compound  symmetry  case  functional  remark  Ni-rich equilibrium activation enthalpy of diffusion via V_Ni, with its most stable site as the zero of energy [eV]  equilibrium activation energy for diffusion by the Al vacancy mechanism, relative to its most stable site (Ni-rich limit) [eV]  equilibrium activation energy for diffusion by the Ni vacancy mechanism, relative to its most stable site (Al-rich limit) [eV]  Al-rich equilibrium activation enthalpy of diffusion via V_Al, with its most stable site as the zero of energy [eV]
NiAl  Pm-3m  dissolved Na, rich limits set by the pure elements or spontaneous vacancies, ignoring other compounds  RPBE on r2SCAN geometries  the same calculation in r2SCAN missed its lab check; this route is in doubt  5.07  2.44  2.37  3.90